Simulation summary

[r²SCAN] Pd5AuBi2 (Pmma): colour parameter L* = 78, CIE a* = 1, b* (CIELAB color) = -1, chroma C* = 2